DFT results

## amorphous gallium-zinc oxide (1:5 Ga:Zn), Zn atom (bonded to 4 O; 3.92 Å from the defect) at an O vacancy holding two H (charge 0; as two H on metals; the missing O was bonded to 1 Ga and 3 Zn; nearest metals Zn at 1.6 Å, Ga at 2.0 Å, Zn at 2.2 Å, Zn at 2.3 Å and Ga at 3.3 Å)
HSE06 on r2SCAN geometries results
remark: such values missed their lab check; a learned potential made the glass; the sign means little, as η is near 1
nuclear quadrupole coupling constant C_Q of ⁶⁷Zn: -13.3 MHz

## amorphous gallium-zinc oxide (1:2 Ga:Zn), Zn atom (bonded to 4 O; to 3 O without the defect; 3.81 Å from the defect) at an O vacancy holding one H (charge +1; as H on metal; the missing O was bonded to 1 Ga and 3 Zn; nearest metals Ga at 1.9 Å, Zn at 2.0 Å, Zn at 2.5 Å, Zn at 2.6 Å and Zn at 3.5 Å)
LAK on r2SCAN geometries results
remark: such values missed their lab check; a learned potential made the glass
nuclear quadrupole coupling constant C_Q of ⁶⁷Zn: -20.2 MHz

## amorphous In-Zn oxide (In:Zn = 1:2), Zn atom (bonded to 4 O; 3.36 Å from the defect) at an O vacancy holding one H (charge +1; as H on metal; the missing O was bonded to 1 In and 3 Zn; nearest metals Zn at 1.9 Å, Zn at 1.9 Å, In at 2.4 Å, Zn at 2.8 Å and In at 3.0 Å)
LAK on r2SCAN geometries results
remark: such values missed their lab check; a learned potential made the glass; includes a lasting rearrangement of the glass
nuclear quadrupole coupling constant C_Q of ⁶⁷Zn: 9.4 MHz

## amorphous indium-zinc oxide (1:5 In:Zn), Zn atom (neighbours O at 1.94, 1.97 and 2.01 Å; H at 1.63 Å; nearest metal Zn at 2.86 Å; 1.63 Å from the defect) at an O vacancy holding two H (charge 0; as two H on metals; the missing O was bonded to 2 In and 2 Zn; nearest metals Zn at 2.1 Å, Zn at 2.1 Å, In at 2.2 Å, In at 2.8 Å and Zn at 3.2 Å)
HSE06 on r2SCAN geometries results
remark: such values missed their lab check; a learned potential made the glass; the sign means little, as η is near 1
nuclear quadrupole coupling constant C_Q of ⁶⁷Zn: -9.4 MHz
EFG asymmetry parameter η: 0.91

## amorphous indium-zinc oxide (1:3 In:Zn), Zn atom (bonded to 4 O; 3.42 Å from the defect) at an O vacancy with one H 2.4 Å away (charge -1; as H on metal; the missing O was bonded to 1 In and 3 Zn; the metals nearest to the vacant site are In at 1.7 Å, Zn at 1.8 Å, Zn at 2.0 Å, Zn at 2.3 Å and In at 3.3 Å)
DFT-r2SCAN results
remark: such values missed their lab check; a learned potential made the glass; it may ionize in a larger cell; metals trap two of the electrons, and in HSE06 such forms are almost never as stable as charge +1; the sign means little, as η is near 1
nuclear quadrupole coupling constant C_Q of ⁶⁷Zn: -9.8 MHz
EFG asymmetry parameter η: 0.98

## amorphous oxide with a metal composition of In:Ga:Zn = 1:3:6, Zn atom (bonded to 4 O; 3.14 Å from the defect) at interstitial H (charge -1; as a hydroxyl; nearest metals Zn at 2.4 Å, Ga at 2.4 Å, Ga at 2.6 Å, Ga at 2.8 Å and Zn at 3.1 Å)
DFT-r2SCAN results
remark: such values missed their lab check; a learned potential made the glass; metals trap two of the electrons, and in HSE06 such forms are almost never as stable as charge +1
nuclear quadrupole coupling constant C_Q of ⁶⁷Zn: -14.0 MHz
EFG asymmetry parameter η: 0.76